Computed values

Q: What does r2SCAN give for Ga$_3$Pd$_2$RhMg$_3$ [P$\bar{6}$2m]?
A: The average Bader charge of Mg is 1.59 e, the average Bader charge of Rh is -1.33 e, the average Bader charge of Pd is -1.58 e and the average Bader charge of Ga is -0.10 e.